Simulation summary

At the r2SCAN ΔSCF level, the Sn_Hf–Ta_Hf complex in baddeleyite-type HfO₂ (charge -1, atom: Ta with 7 O at 1.90 to 2.19 Å, part of the defect) (remark: such values missed their lab check, which had only other elements; the frozen core may make Ta's shifts 10 to 20% too large) shows a Ta 4f BE shift due to initial-state effects, relative to the Ta-on-Hf defect at q = +1 of -0.84 eV.